Computed values

SrUO4 (R-3m, No. 166) by r2SCAN meta-GGA => average sound velocity vm 2.92 km/s, maximum speed of sound in any direction 5.70 km/s, minimum acoustic velocity v_min over all propagation directions 1.95 km/s, longitudinal acoustic impedance of the polycrystalline aggregate 41.6 MRayl, Cahill minimum thermal conductivity κ_min at 300 K 0.92 W m⁻¹ K⁻¹
Cs2Zn10P3Br13 (Cm, No. 8) by r2SCAN+rVV10 => average sound velocity vm 1.81 km/s, maximum speed of sound in any direction 3.29 km/s, minimum acoustic velocity v_min over all propagation directions 1.29 km/s, longitudinal acoustic impedance of the polycrystalline aggregate 12.8 MRayl, Cahill minimum thermal conductivity κ_min at 300 K 0.37 W m⁻¹ K⁻¹
RbAgTa2O6 (Fm-3m) by r2SCAN meta-GGA => average sound velocity vm 4.19 km/s, maximum speed of sound in any direction 7.27 km/s, minimum acoustic velocity v_min over all propagation directions 3.37 km/s, longitudinal acoustic impedance of the polycrystalline aggregate 56.7 MRayl, Cahill minimum thermal conductivity κ_min at 300 K 1.20 W m⁻¹ K⁻¹
XeIBr (P2_1/c, No. 14) by r2SCAN+rVV10 => average sound velocity vm 0.98 km/s, maximum speed of sound in any direction 2.35 km/s, minimum acoustic velocity v_min over all propagation directions 0.59 km/s, longitudinal acoustic impedance of the polycrystalline aggregate 6.9 MRayl, Cahill minimum thermal conductivity κ_min at 300 K 0.15 W m⁻¹ K⁻¹
RhBO3 (R-3c, No. 167) by r2SCAN meta-GGA => average sound velocity vm 4.87 km/s, maximum speed of sound in any direction 9.29 km/s, minimum acoustic velocity v_min over all propagation directions 3.65 km/s, longitudinal acoustic impedance of the polycrystalline aggregate 48.1 MRayl, Cahill minimum thermal conductivity κ_min at 300 K 1.57 W m⁻¹ K⁻¹
Cs4CdP2 (R-3m, No. 166) by r2SCAN+rVV10 => average sound velocity vm 1.36 km/s, maximum speed of sound in any direction 2.89 km/s, minimum acoustic velocity v_min over all propagation directions 0.93 km/s, longitudinal acoustic impedance of the polycrystalline aggregate 9.2 MRayl, Cahill minimum thermal conductivity κ_min at 300 K 0.22 W m⁻¹ K⁻¹
RbKTe2 (P63/mmc) by r2SCAN+rVV10 => average sound velocity vm 1.51 km/s, maximum speed of sound in any direction 2.66 km/s, minimum acoustic velocity v_min over all propagation directions 1.14 km/s, longitudinal acoustic impedance of the polycrystalline aggregate 9.1 MRayl, Cahill minimum thermal conductivity κ_min at 300 K 0.23 W m⁻¹ K⁻¹
NaCaAs (F-43m) by r2SCAN meta-GGA => average sound velocity vm 3.25 km/s, maximum speed of sound in any direction 5.12 km/s, minimum acoustic velocity v_min over all propagation directions 2.81 km/s, longitudinal acoustic impedance of the polycrystalline aggregate 13.8 MRayl, Cahill minimum thermal conductivity κ_min at 300 K 0.62 W m⁻¹ K⁻¹
ZnBeB2O5 (P2_1/c, No. 14) by r2SCAN meta-GGA => average sound velocity vm 4.43 km/s, maximum speed of sound in any direction 9.22 km/s, minimum acoustic velocity v_min over all propagation directions 2.80 km/s, longitudinal acoustic impedance of the polycrystalline aggregate 23.3 MRayl, Cahill minimum thermal conductivity κ_min at 300 K 1.43 W m⁻¹ K⁻¹
Li2RhAs (F-43m, No. 216) by r2SCAN meta-GGA (remark: metallic, and in good metals electrons carry most of the heat) => average sound velocity vm 2.62 km/s, maximum speed of sound in any direction 5.60 km/s, minimum acoustic velocity v_min over all propagation directions 1.49 km/s, longitudinal acoustic impedance of the polycrystalline aggregate 30.2 MRayl, Cahill minimum thermal conductivity κ_min at 300 K 0.89 W m⁻¹ K⁻¹
Eu3MgSi2O8 (C2/c, No. 15) by r2SCAN meta-GGA => average sound velocity vm 3.49 km/s, maximum speed of sound in any direction 6.32 km/s, minimum acoustic velocity v_min over all propagation directions 2.71 km/s, longitudinal acoustic impedance of the polycrystalline aggregate 34.8 MRayl, Cahill minimum thermal conductivity κ_min at 300 K 1.06 W m⁻¹ K⁻¹
Lu6YOs3 (P4/mmm) by r2SCAN meta-GGA (remark: metallic, and in good metals electrons carry most of the heat) => average sound velocity vm 1.99 km/s, maximum speed of sound in any direction 3.97 km/s, minimum acoustic velocity v_min over all propagation directions 1.64 km/s, longitudinal acoustic impedance of the polycrystalline aggregate 38.5 MRayl, Cahill minimum thermal conductivity κ_min at 300 K 0.45 W m⁻¹ K⁻¹
Ti3Ru2CuSb3 (Imm2) by r2SCAN meta-GGA => average sound velocity vm 3.15 km/s, maximum speed of sound in any direction 5.46 km/s, minimum acoustic velocity v_min over all propagation directions 2.74 km/s, longitudinal acoustic impedance of the polycrystalline aggregate 41.0 MRayl, Cahill minimum thermal conductivity κ_min at 300 K 0.79 W m⁻¹ K⁻¹
Cs3SbTe3 (R3m, No. 160) by r2SCAN+rVV10 => average sound velocity vm 1.40 km/s, maximum speed of sound in any direction 2.72 km/s, minimum acoustic velocity v_min over all propagation directions 1.13 km/s, longitudinal acoustic impedance of the polycrystalline aggregate 10.4 MRayl, Cahill minimum thermal conductivity κ_min at 300 K 0.20 W m⁻¹ K⁻¹
MgNb2O4 (Imm2) by r2SCAN meta-GGA => average sound velocity vm 4.98 km/s, maximum speed of sound in any direction 8.84 km/s, minimum acoustic velocity v_min over all propagation directions 3.78 km/s, longitudinal acoustic impedance of the polycrystalline aggregate 44.5 MRayl, Cahill minimum thermal conductivity κ_min at 300 K 1.43 W m⁻¹ K⁻¹
LiLuMgN2 (P3m1, No. 156) by r2SCAN meta-GGA => average sound velocity vm 4.44 km/s, maximum speed of sound in any direction 7.02 km/s, minimum acoustic velocity v_min over all propagation directions 3.67 km/s, longitudinal acoustic impedance of the polycrystalline aggregate 44.3 MRayl, Cahill minimum thermal conductivity κ_min at 300 K 1.30 W m⁻¹ K⁻¹